Computed values

RaMnTeO6 in P312, #149, neutral O monovacancy (V_O), 27-atom host supercell / r2SCAN+rVV10 / net spin magnetization integrated over the cell: 9 Bohr magnetons